1. Nb2BP (P6_3/mmc): DFT-PBE elastic stiffness c33 392.8 GPa, elastic stiffness c44 201.2 GPa, VRH Poisson's ratio 0.226, longitudinal sound velocity vl (polycrystalline) 7.680 km/s, vt (polycrystal) 4.571 km/s, Debye temperature derived from elastic moduli 622.9 K
2. CdZnGe2O6 (R3): DFT-PBE elastic stiffness c33 102.8 GPa, elastic stiffness c44 19.58 GPa, highest Gamma-point phonon wavenumber of the calculated cell 650.5 1/cm, VRH Poisson's ratio 0.307, longitudinal sound velocity vl (polycrystalline) 4.982 km/s, vt (polycrystal) 2.629 km/s
3. PI3 (R-3): DFT (LDA) elastic stiffness c33 47.55 GPa, elastic stiffness c44 14.46 GPa, VRH Poisson's ratio 0.261
4. Mo3MnAl2 (P4mm): DFT-PBEsol elastic stiffness c33 278.5 GPa, elastic stiffness c44 94.08 GPa, VRH Poisson's ratio 0.290, longitudinal sound velocity vl (polycrystalline) 6.588 km/s, vt (polycrystal) 3.584 km/s, Debye temperature derived from elastic moduli 490.8 K
5. Cd3HgZnTe5 (R3m): DFT-PBE elastic stiffness c33 64.92 GPa, elastic stiffness c44 12.46 GPa
6. InAlO3 (R3c): DFT-PBEsol elastic stiffness c33 255.5 GPa, elastic stiffness c44 93.89 GPa, VRH Poisson's ratio 0.267, longitudinal sound velocity vl (polycrystalline) 7.210 km/s, vt (polycrystal) 4.066 km/s, Debye temperature derived from elastic moduli 619.9 K
7. TiWCr2C2 (P4mm): DFT-PBEsol elastic stiffness c33 527.9 GPa, elastic stiffness c44 140.3 GPa, VRH Poisson's ratio 0.256, longitudinal sound velocity vl (polycrystalline) 7.438 km/s, vt (polycrystal) 4.258 km/s, Debye temperature derived from elastic moduli 640.1 K
8. Sn2GeSTe2 (P3m1): DFT-PBEsol elastic stiffness c33 53.73 GPa, elastic stiffness c44 38.55 GPa, VRH Poisson's ratio 0.240, longitudinal sound velocity vl (polycrystalline) 3.621 km/s, vt (polycrystal) 2.117 km/s, Debye temperature derived from elastic moduli 233.6 K
9. BaSrF4 (R-3m): DFT-PBE elastic stiffness c33 96.08 GPa, elastic stiffness c44 29.09 GPa
10. ScAlO3 (R3c): DFT-PBEsol elastic stiffness c33 251.1 GPa, elastic stiffness c44 104.1 GPa, VRH Poisson's ratio 0.269, longitudinal sound velocity vl (polycrystalline) 8.951 km/s, vt (polycrystal) 5.029 km/s, Debye temperature derived from elastic moduli 779.9 K; vs lab value: ScAlO3 (Pnma): transverse speed of sound = 4.86 km/s (polycrystal, bulk density 4.15 g/cm3); ScAlO3 (perovskite, Pnma): longitudinal speed of sound = 10.08 km/s (isotropic aggregate value)
11. TaNbC (P3m1): DFT-PBE elastic stiffness c33 463.0 GPa, elastic stiffness c44 109.1 GPa
12. Cu2SnBi (P-6m2): optB88-vdW elastic stiffness c33 117.7 GPa, elastic stiffness c44 33.96 GPa, VRH Poisson's ratio 0.348, longitudinal sound velocity vl (polycrystalline) 3.374 km/s, vt (polycrystal) 1.628 km/s, Debye temperature derived from elastic moduli 196.7 K
13. Li2PdH4 (I4/mmm): DFT-PBE elastic stiffness c33 66.82 GPa, elastic stiffness c44 2.97 GPa, VRH Poisson's ratio 0.336
14. In2Al3As4Sb (R3m): DFT-PBEsol elastic stiffness c33 117.1 GPa, elastic stiffness c44 26.94 GPa
15. CdZrSb2 (P3m1): DFT-PBEsol elastic stiffness c33 87.34 GPa, elastic stiffness c44 22.27 GPa, VRH Poisson's ratio 0.370
16. VSiC2 (P3m1): DFT-PBEsol elastic stiffness c33 371.1 GPa, elastic stiffness c44 62.88 GPa
17. RbWN2F (P4/mmm): DFT (LDA) elastic stiffness c33 264.6 GPa, elastic stiffness c44 87.22 GPa, VRH Poisson's ratio 0.249
18. AlVC2 (P63mc): DFT-PBEsol elastic stiffness c33 179.6 GPa, elastic stiffness c44 65.65 GPa
19. TiCrSb2 (P-3m1): DFT-PBEsol elastic stiffness c33 137.8 GPa, elastic stiffness c44 102.0 GPa, max. atomic spin moment ms 2.357 μ_B, VRH Poisson's ratio 0.276, longitudinal sound velocity vl (polycrystalline) 4.884 km/s, vt (polycrystal) 2.719 km/s
20. Na3PSe4 (P-42_1c): DFT-PBEsol elastic stiffness c33 36.71 GPa, elastic stiffness c44 4.77 GPa, highest Gamma-point phonon wavenumber of the calculated cell 436.9 1/cm
21. HfZrN2 (P-6m2): DFT-PBEsol elastic stiffness c33 561.7 GPa, elastic stiffness c44 128.0 GPa, VRH Poisson's ratio 0.249, longitudinal sound velocity vl (polycrystalline) 6.802 km/s, vt (polycrystal) 3.930 km/s, Debye temperature derived from elastic moduli 574.1 K
22. LiAlS2 (I-42d): DFT-PBE elastic stiffness c33 63.29 GPa, elastic stiffness c44 34.63 GPa, highest Gamma-point phonon wavenumber of the calculated cell 427.1 1/cm, VRH Poisson's ratio 0.292, longitudinal sound velocity vl (polycrystalline) 6.175 km/s, vt (polycrystal) 3.345 km/s
23. BiSbSeS2 (R3m): PBE+D3(BJ) elastic stiffness c33 43.03 GPa, elastic stiffness c44 25.44 GPa, highest Gamma-point phonon wavenumber of the calculated cell 256.1 1/cm, formation energy referenced to the R3m phases of BiSbS3 and BiSbSe3 -12.54 meV per atom
24. Na2LiSn (P6_3/mmc): DFT (LDA) elastic stiffness c33 37.09 GPa, elastic stiffness c44 10.10 GPa
25. Cs2Mg2Br3I3 (P-6m2): DFT-PBEsol elastic stiffness c33 34.82 GPa, elastic stiffness c44 0.53 GPa, VRH Poisson's ratio 0.366
26. In2AlGaZn2O8 (R3m): DFT-PBE elastic stiffness c33 252.9 GPa, elastic stiffness c44 61.49 GPa, highest Gamma-point phonon wavenumber of the calculated cell 693.7 1/cm
27. Li2Fe2PAs (P4mm): DFT-PBEsol elastic stiffness c33 115.7 GPa, elastic stiffness c44 32.41 GPa
28. TaVN (P4/nmm): DFT-PBE elastic stiffness c33 429.2 GPa, elastic stiffness c44 123.4 GPa
29. CoAgAl4 (R-3m): DFT-PBE elastic stiffness c33 122.4 GPa, elastic stiffness c44 35.66 GPa
30. Sn3GeI8 (R-3m): DFT (LDA) elastic stiffness c33 22.99 GPa, elastic stiffness c44 5.60 GPa, highest Gamma-point phonon wavenumber of the calculated cell 155.7 1/cm, formation energy referenced to the R-3m phases of GeI2 and SnI2 5.130 meV per atom, VRH Poisson's ratio 0.299
31. GeSi5C5Sn (P3m1): GFN1-xTB (tight binding) elastic stiffness c33 340.5 GPa, elastic stiffness c44 67.52 GPa
32. Sb2Cl3I3 (P31m): PBE+D3(BJ) elastic stiffness c33 15.19 GPa, elastic stiffness c44 3.25 GPa, VRH Poisson's ratio 0.268